Simulation summary

Formula	Symmetry	Case	Method	Remark	Isotropic HFCC of titanium-47 [MHz]	Dipolar hyperfine constant T for ⁴⁷Ti (A∥ = a$_{iso}$ + 2T) [MHz]
rutile TiO2	P42/mnm	Ru on Ti's site, charge 0, spin 1, about D2h symmetry, nucleus: Ti with 6 O at 1.91 to 1.99 Å, 3.59 Å from the atom with the most spin, mean of 4 alike	r²SCAN on HSE06 geometries	hardly checked against measurements for such a metal; in a test radical the isotropic part was over 25% off the all-electron value	-0.49	-0.29